rev-vdW-DF2 run on Hf2MoRu3Si3 [Amm2] (remark: doubtful: the average over energy may be far from the value at the Fermi level itself, and can even change the other way) finished: average DOS within approximately ±0.2 eV of the Fermi level = 0.593 states/eV per atom